rev-vdW-DF2 predicts that SnSb2Te4 (R-3m, No. 166) (under uniaxial strain of +0.75% in the [1-100] direction) has a strain-induced change in total energy of 0.282 meV/atom and a tension-positive uniaxial stress of 0.382 GPa.
DFT-LDA gives UGe2 (Cmmm, No. 65) a net magnetization of 0.46 Bohr magnetons per atom. Experiment gives it a saturation moment per atom of 0.467 μB.
HSE gives GaIn5Te8 (I-4, No. 82) (P = 2 GPa) a density of electronic states g(E) within roughly 0.4 eV on either side of the Fermi level of 0.214 states/eV per atom.
DFT-LDA gives Cu2NCl (P-6m2, No. 187) a net magnetization of 0.00 Bohr magnetons per atom.
r2SCAN+D3(BJ) predicts that monoclinic CBr4 (C2/c) (at 2 GPa) has a me* of 1.96 m₀.
PBEsol+DMFT gives Ti2V2S5Se3 (Pm, No. 6) (fixed V2Sn2S5Se3 cell) a largest local d moment surviving at long times in the paramagnet of 1.116 μB, a largest instantaneous d-electron local moment of 1.998 μB and a quasiparticle mass enhancement factor m*/mb of 1.937.
GGA-PBEsol predicts that Cd6TeS5 (P31m, No. 157) has an atomic volume of 26.2 Å^3/atom.
GGA-PBEsol gives Mn2GeSe4 (I-42m) (-1.6% uniaxial strain along [001]) a net magnetization of 0.00 Bohr magnetons per atom.
CHGNet 0.3.0+D3(BJ) (machine-learned potential) gives In5Ga3As5Sb3 (R3m) (-2.4% biaxial strain in the (0001) plane) (remark: doubtful: it relaxed to a cell whose proportions differ from the given one's by over 8%) a strain-induced change in total energy of 1.968 meV/atom and a mean in-plane normal stress in the tension-positive convention of -0.559 GPa.
r²SCAN gives CuRu4 (Immm, No. 71) (under biaxial strain of +2.4% in the (001) plane, other dimensions fixed) an average distance from each atom to its closest neighbor of 2.611 angstrom, a shortest Ru–neighbor distance in the first coordination shell of 2.579 angstrom and a maximum distance from Ru to its first-shell neighbors of 2.770 angstrom.
DFT-LDA predicts that C6H16I2N2Pd (C2/c, No. 15) (P = 1 GPa) has a calculated E_gap of 1.60 eV.
r2SCANh predicts that BiBa2H (P4/nmm, No. 129) has a calculated E_gap of 1.37 eV.
PBEsol+SOC gives SnMnAgTlI6 (R3, No. 146) a highest spin moment of any atom of 4.319 μB and a largest absolute orbital contribution to an atom's magnetic moment of 0.029 μB.
r2SCAN+D3(BJ) gives YAuSTe (R-3m) (remark: doubtful: two programs disagree under rev-vdW-DF2) a lattice parameter c of 36.35 angstrom.
GFN1-xTB (tight binding) predicts that GeSi5 (P-3m1, No. 164) (under uniaxial strain of -2% in the [0001] direction) has a frequency of the lowest Γ-point optical mode (negative values denote imaginary frequencies) of 48.77 cm-1.
HSE predicts that rhombohedral NbKO3 has a bulk modulus B of 115 GPa. As measured, NbKO3 (perovskite, Amm2) has a bulk modulus of 138 GPa.